| formula | symmetry | functional | remark | magnetic moment [μ_B/atom] |
|---|---|---|---|---|
| Bi9 Cs1 Te6 Y12 | P3̄1m | r2SCAN+rVV10 | - | 0.00 |
| B6 O13 Zn4 | I4̄3m | HSE06 hybrid DFT | - | 0.00 |
| 3R-TaS₂ | - | optB88-vdW | - | 0.00 |
| In2 Se4 Sr1 | R3̄m | HSE06+D3 | - | 0.00 |
| In3 K3 Rh9 Sn8 | R3̄m | r2SCAN+rVV10 | - | 0.00 |
| Bi4 Nb10 O36 Tc1 W1 | P1̄ | r2SCAN meta-GGA | - | 0.00 |
| Fe1 H1 O2 | P1̄ | r2SCAN+U | - | 0.00 |
| N2 Sc1 Y1 | Fd3̄m | r2SCAN meta-GGA | - | 0.00 |
| B3 C3 Y1 | P6₃22 | HSE06 hybrid DFT | - | 0.00 |
| GdGaAl34N36 | P3m1 | r2SCAN meta-GGA | the magnetic order is undecided | 0.10 |
| Pt4BeGe2Si | P21 | GGA-PBEsol | - | 0.00 |
| Cs2 F4 Sr1 | Cmce | r2SCAN+rVV10 | - | 0.00 |
| B3 Hg1 Li1 O12 Si3 | P1̄ | r2SCAN meta-GGA | - | 0.00 |
| Ca1 Cu3 O12 Pt4 | Im3̄ | r2SCAN meta-GGA | - | 0.00 |
| B1 N1 O3 Pt1 Sr4 | Imm2 | r2SCAN+rVV10 | - | 0.00 |
| Ge1 In4 Te4 | I4̄ | r2SCAN+rVV10 | - | 0.00 |
| KRe8Te8Se8Cl31 | P1 | HSE06+D3 | - | 0.00 |
| Ag1 Se1 Y1 | Pnma | r2SCAN+rVV10 | - | 0.00 |
| Ag1 F4 Na1 | I4/mcm | r2SCAN+rVV10 | - | 0.00 |
| TaAsO4 | I-4 | r2SCAN meta-GGA | - | 0.00 |
| Bi3IrO6 | Ia-3 | HSE06 hybrid DFT | - | 0.00 |
| Ba1 Ni1 O3 | R3̄m | r2SCAN+U | the magnetic order is undecided | 0.00 |
| As2 Mo1 S1 | P1̄ | r2SCAN meta-GGA | - | 0.00 |
| MgVO2 | R-3m | r2SCAN+U+rVV10 | - | 0.00 |